With HSE06+D3, we obtain for Hf3TiSe8 in P2/m a mean interlayer spacing ⟨d⟩ of 6.291 Å.
With HSE06+D3, we obtain for InGa5TeSe5 in Cm a mean interlayer spacing ⟨d⟩ of 8.380 Å.
Calculations on AsS₂Sb₂ in C2/m, #12 with HSE06+D3 yield a mean interlayer spacing ⟨d⟩ of 5.396 Å.
With HSE06+D3, we obtain for Ge₂S₂Se₈Sn₃ in Cm, #8 a mean interlayer spacing ⟨d⟩ of 6.294 Å.
Calculations on ordered MoSe₀.₅S₁.₅ in Pm, #6 with HSE06+D3 yield a mean interlayer spacing ⟨d⟩ of 6.315 Å.
Calculations on GeSSe in P2₁/c, #14 with HSE06+D3 yield a mean interlayer spacing ⟨d⟩ of 6.382 Å.
Calculations on CoI₃ in C2/m, #12 with r2SCAN+rVV10 yield a mean interlayer spacing ⟨d⟩ of 6.476 Å.
Calculations on Cl₆MnRh in C2, #5 with r2SCAN+rVV10 yield a mean interlayer spacing ⟨d⟩ of 5.721 Å.
Calculations on Ga₂In₂Se₃Te in Pm, #6 with r2SCAN+D3(BJ) yield a mean interlayer spacing ⟨d⟩ of 8.405 Å.
With rVV10, we obtain for PS₄V in C2/m, #12 a mean interlayer spacing ⟨d⟩ of 6.255 Å.
Calculations on SSb₂SeTe in C2/m, #12 with r2SCAN+D3(BJ) yield a mean interlayer spacing ⟨d⟩ of 9.843 Å.
With r2SCAN+rVV10, we obtain for CrPS₄ (chromium thiophosphate) in C2/m, #12 a mean interlayer spacing ⟨d⟩ of 6.134 Å.
With HSE06+D3, we obtain for Ge₂PtS₂Te₂ in C2/m, #12 a mean interlayer spacing ⟨d⟩ of 7.984 Å.
With r2SCAN+D3(BJ), we obtain for Pt₂SSe₅Ta in Cm, #8 a mean interlayer spacing ⟨d⟩ of 5.947 Å.
With r2SCAN+D3(BJ), we obtain for beta-tellurium monoiodide in C2/m, #12 a mean interlayer spacing ⟨d⟩ of 7.848 Å.
With HSE06+D3, we obtain for Hf₄S₅SeTe₂ in Pm, #6 a mean interlayer spacing ⟨d⟩ of 6.427 Å.